{"formula": "amorphous In-Ga-Zn oxide (In:Ga:Zn = 1:2:1)", "case": "O atom (neighbours Ga at 1.90 Å (which has 3 O), Ga at 1.91 Å (5 O), Zn at 2.09 Å (5 O), In at 2.28 Å (6 O); 2.95 Å from the defect) at an O vacancy (charge +1; the missing O was bonded to 2 Ga and 1 Zn; nearest metals Ga at 1.7 Å, Zn at 2.0 Å, Ga at 2.6 Å, Zn at 3.4 Å and Ga at 3.5 Å)", "xc": "r²SCAN", "remark": "a learned potential made the glass; this form is never the stable one in HSE06", "Ns↑ − Ns↓ in the atom's PAW sphere [electrons]": 0.004, "p-orbital spin population in the atom's PAW sphere [electrons]": 0.037}
{"formula": "non-crystalline Ga-Zn oxide of metal composition Ga:Zn = 5:1", "case": "O atom (neighbours Ga at 1.85 Å (which has 3 O), Ga at 1.85 Å (4 O), Zn at 1.94 Å (3 O); 2.44 Å from the defect) at an O vacancy (charge +1; the missing O was bonded to 3 Ga and 1 Zn; nearest metals Ga at 1.6 Å, Zn at 2.2 Å, Ga at 2.5 Å, Ga at 2.5 Å and Ga at 3.2 Å)", "xc": "HSE06 on r2SCAN geometries", "remark": "a learned potential made the glass; this form is never the stable one in HSE06", "Ns↑ − Ns↓ in the atom's PAW sphere [electrons]": 0.009, "p-orbital spin population in the atom's PAW sphere [electrons]": 0.053}
{"formula": "amorphous phase of In-Ga-Zn-O with 3:2:1 cation stoichiometry", "case": "O atom (neighbours In at 2.07 Å (which has 4 O), In at 2.11 Å (4 O), In at 2.29 Å (6 O); 3.65 Å from the defect) at an O vacancy (charge +1; the missing O was bonded to 1 In, 2 Ga and 1 Zn; nearest metals In at 2.0 Å, Ga at 2.0 Å, Zn at 2.5 Å, Ga at 2.5 Å and Ga at 3.5 Å)", "xc": "LAK on r2SCAN geometries", "remark": "a learned potential made the glass; this form is never the stable one in HSE06", "Ns↑ − Ns↓ in the atom's PAW sphere [electrons]": 0.003, "p-orbital spin population in the atom's PAW sphere [electrons]": 0.078}
{"formula": "amorphous In-Zn oxide (In:Zn = 1:3)", "case": "Zn atom (neighbours O at 1.94, 1.98 and 2.04 Å; nearest metal Zn at 2.82 Å; 1.9 Å from the defect) with the most spin in its sphere at an O vacancy (charge +1; the missing O was bonded to 1 In and 3 Zn; nearest metals Zn at 1.9 Å, Zn at 1.9 Å, Zn at 2.5 Å, In at 2.6 Å and In at 3.3 Å)", "xc": "LAK on r2SCAN geometries", "remark": "a learned potential made the glass; it may ionize in a larger cell; this form is never the stable one in HSE06", "Ns↑ − Ns↓ in the atom's PAW sphere [electrons]": 0.055, "p-orbital spin population in the atom's PAW sphere [electrons]": 0.049, "nd↑ − nd↓ in the atom's PAW sphere [electrons]": 0.001}
{"formula": "amorphous Ga-Zn oxide (Ga:Zn = 2:1)", "case": "Ga atom (neighbours O at 1.82, 1.84, 1.88 and 1.89 Å; nearest metal Zn at 3.06 Å; 4.66 Å from the defect) at an O vacancy (charge +1; the missing O was bonded to 2 Ga and 2 Zn; nearest metals Ga at 1.8 Å, Ga at 2.0 Å, Zn at 2.5 Å, Zn at 2.5 Å and Zn at 2.8 Å)", "xc": "HSE06 on r2SCAN geometries", "remark": "a learned potential made the glass; this form is never the stable one in HSE06", "Ns↑ − Ns↓ in the atom's PAW sphere [electrons]": 0.001, "p-orbital spin population in the atom's PAW sphere [electrons]": 0.001, "nd↑ − nd↓ in the atom's PAW sphere [electrons]": 0.000}
{"formula": "amorphous In-Ga-Zn oxide (In:Ga:Zn = 1:4:1)", "case": "Ga atom (neighbours O at 1.85, 1.87, 1.89, 2.00 and 2.17 Å; nearest metal Ga at 2.92 Å; 4.64 Å from the defect) at an O vacancy (charge +1; the missing O was bonded to 1 In, 2 Ga and 1 Zn; nearest metals Ga at 1.8 Å, In at 2.3 Å, Zn at 2.7 Å, Ga at 2.8 Å and Zn at 3.2 Å)", "xc": "HSE06 on r2SCAN geometries", "remark": "a learned potential made the glass; this form is never the stable one in HSE06", "Ns↑ − Ns↓ in the atom's PAW sphere [electrons]": 0.007, "p-orbital spin population in the atom's PAW sphere [electrons]": 0.005, "nd↑ − nd↓ in the atom's PAW sphere [electrons]": 0.001}
{"formula": "amorphous phase of In-Ga-Zn-O with 1:3:2 cation stoichiometry", "case": "Ga atom (neighbours O at 1.83, 1.84, 1.90 and 1.91 Å; nearest metal Zn at 2.97 Å; 2.79 Å from the defect) at interstitial H (charge 0; as H on metal; nearest metals Zn at 1.8 Å, Ga at 1.9 Å, Ga at 2.8 Å, Ga at 2.8 Å and Zn at 3.1 Å)", "xc": "r²SCAN", "remark": "a learned potential made the glass; this form is never the stable one in HSE06", "Ns↑ − Ns↓ in the atom's PAW sphere [electrons]": -0.002, "p-orbital spin population in the atom's PAW sphere [electrons]": -0.003, "nd↑ − nd↓ in the atom's PAW sphere [electrons]": 0.001}
{"formula": "amorphous Ga-Zn oxide (Ga:Zn = 1:5)", "case": "Ga atom (neighbours O at 1.86, 1.86 and 1.87 Å; nearest metal Zn at 2.96 Å; 1.63 Å from the defect) with the most spin in its sphere at an O vacancy (charge +1; the missing O was bonded to 2 Ga and 1 Zn; nearest metals Ga at 1.6 Å, Zn at 2.0 Å, Ga at 2.9 Å, Zn at 3.0 Å and Ga at 3.4 Å)", "xc": "LAK on r2SCAN geometries", "remark": "a learned potential made the glass; this form is never the stable one in HSE06", "Ns↑ − Ns↓ in the atom's PAW sphere [electrons]": 0.102, "p-orbital spin population in the atom's PAW sphere [electrons]": 0.103, "nd↑ − nd↓ in the atom's PAW sphere [electrons]": 0.006}
{"formula": "non-crystalline Ga-Zn oxide of metal composition Ga:Zn = 1:1", "case": "H atom (neighbours Zn at 2.08 Å (which has 3 O); nearest O at 2.37 and 2.62 Å; H at 0.764 Å) at an O vacancy holding two H (charge +1; as H2; the missing O was bonded to 2 Ga and 2 Zn; nearest metals Ga at 1.9 Å, Zn at 2.4 Å, Zn at 3.0 Å, Zn at 3.0 Å and Ga at 3.1 Å)", "xc": "HSE06 on r2SCAN geometries", "remark": "a learned potential made the glass; this form is never the stable one in HSE06", "Ns↑ − Ns↓ in the atom's PAW sphere [electrons]": 0.013}
{"formula": "a-InGaZnO4 model prepared by cooling at 270 K/ps", "case": "O atom (neighbours Zn at 1.97 Å (which has 4 O), In at 2.18 Å (6 O), In at 2.21 Å (5 O), In at 2.27 Å (4 O); 2.56 Å from the defect) at an O vacancy holding one H (charge 0; as H on metal; the missing O was bonded to 2 In and 1 Ga; nearest metals In at 2.0 Å, Zn at 2.2 Å, Zn at 2.6 Å, Zn at 2.7 Å and Ga at 2.9 Å)", "xc": "LAK on r2SCAN geometries", "remark": "a learned potential made the glass; it may ionize in a larger cell", "Ns↑ − Ns↓ in the atom's PAW sphere [electrons]": 0.015, "p-orbital spin population in the atom's PAW sphere [electrons]": 0.080}
{"formula": "non-crystalline In-Ga oxide of metal composition In:Ga = 1:5", "case": "O atom (neighbours Ga at 1.81 Å (which has 4 O), In at 2.13 Å (5 O), In at 2.13 Å (6 O); 2.44 Å from the defect) at interstitial H (charge 0; as H on metal; nearest metals Ga at 2.2 Å, In at 2.8 Å, Ga at 2.8 Å, Ga at 3.0 Å and Ga at 3.1 Å)", "xc": "LAK on r2SCAN geometries", "remark": "a learned potential made the glass; the structure isn't a minimum in HSE06; this form is never the stable one in HSE06", "Ns↑ − Ns↓ in the atom's PAW sphere [electrons]": 0.004, "p-orbital spin population in the atom's PAW sphere [electrons]": 0.079}
{"formula": "amorphous phase of In-Ga-Zn-O with 3:1:1 cation stoichiometry", "case": "In atom (neighbours O at 2.05, 2.11, 2.21 and 2.27 Å; nearest metal Zn at 2.79 Å; 2.06 Å from the defect) with the most spin in its sphere at an O vacancy (charge +1; the missing O was bonded to 2 In and 2 Zn; nearest metals Zn at 1.7 Å, In at 2.1 Å, Zn at 2.3 Å, In at 2.4 Å and In at 3.8 Å)", "xc": "HSE06 on r2SCAN geometries", "remark": "a learned potential made the glass; it may ionize in a larger cell; this form is never the stable one in HSE06", "Ns↑ − Ns↓ in the atom's PAW sphere [electrons]": 0.097, "p-orbital spin population in the atom's PAW sphere [electrons]": 0.057, "nd↑ − nd↓ in the atom's PAW sphere [electrons]": 0.013}
{"formula": "amorphous In-Ga-Zn oxide (In:Ga:Zn = 5:1:3)", "case": "O atom (neighbours Ga at 1.84 Å (which has 3 O), Zn at 2.03 Å (4 O), Zn at 2.11 Å (4 O), In at 2.32 Å (5 O); 2.86 Å from the defect) at an O vacancy (charge +1; the missing O was bonded to 2 In, 1 Ga and 1 Zn; nearest metals Ga at 2.1 Å, In at 2.2 Å, In at 2.5 Å, Zn at 2.5 Å and In at 3.5 Å)", "xc": "r²SCAN", "remark": "a learned potential made the glass; the structure isn't a minimum in HSE06; it may ionize in a larger cell; this form is never the stable one in HSE06", "Ns↑ − Ns↓ in the atom's PAW sphere [electrons]": 0.007, "p-orbital spin population in the atom's PAW sphere [electrons]": 0.050}
{"formula": "non-crystalline In-Zn oxide of metal composition In:Zn = 1:5", "case": "O atom (neighbours Zn at 1.99 Å (which has 4 O), Zn at 2.06 Å (5 O), In at 2.10 Å (5 O), In at 2.19 Å (4 O); 3.26 Å from the defect) at an O vacancy (charge +1; the missing O was bonded to 2 In and 2 Zn; nearest metals In at 2.0 Å, Zn at 2.1 Å, In at 2.5 Å, Zn at 2.6 Å and Zn at 3.4 Å)", "xc": "HSE06 on r2SCAN geometries", "remark": "a learned potential made the glass; it may ionize in a larger cell; this form is never the stable one in HSE06", "Ns↑ − Ns↓ in the atom's PAW sphere [electrons]": 0.010, "p-orbital spin population in the atom's PAW sphere [electrons]": 0.051}
{"formula": "amorphous phase of In-Ga-Zn-O with 1:1:4 cation stoichiometry", "case": "Zn atom (neighbours O at 1.95, 1.96 and 1.97 Å; nearest metal Zn at 2.84 Å; 2.08 Å from the defect) with the most spin in its sphere at an O vacancy (charge +1; the missing O was bonded to 4 Zn; nearest metals Zn at 1.9 Å, Zn at 2.1 Å, Zn at 2.3 Å, Zn at 3.1 Å and In at 3.5 Å)", "xc": "r²SCAN", "remark": "a learned potential made the glass; this form is never the stable one in HSE06", "Ns↑ − Ns↓ in the atom's PAW sphere [electrons]": 0.052, "p-orbital spin population in the atom's PAW sphere [electrons]": 0.051, "nd↑ − nd↓ in the atom's PAW sphere [electrons]": 0.001}
{"formula": "non-crystalline In-Zn oxide of metal composition In:Zn = 1:1", "case": "In atom (neighbours O at 2.12, 2.13, 2.20 and 2.21 Å; nearest metal Zn at 3.02 Å; 1.86 Å from the defect) with the most spin in its sphere at an O vacancy (charge +1; the missing O was bonded to 2 In and 1 Zn; nearest metals In at 1.9 Å, In at 2.0 Å, Zn at 2.1 Å, Zn at 3.4 Å and Zn at 3.4 Å)", "xc": "HSE06 on r2SCAN geometries", "remark": "a learned potential made the glass; it may ionize in a larger cell; this form is never the stable one in HSE06", "Ns↑ − Ns↓ in the atom's PAW sphere [electrons]": 0.114, "p-orbital spin population in the atom's PAW sphere [electrons]": 0.069, "nd↑ − nd↓ in the atom's PAW sphere [electrons]": 0.004}